## Co₂NiBe₃ (space group P-3m1, No. 164)
r2SCAN, harmonic results
mean force constant of Ni (r2SCAN): 213 N/m

## WNiB₂ (space group Pmma, No. 51)
r2SCAN, harmonic results
mean force constant of Ni (r2SCAN): 147 N/m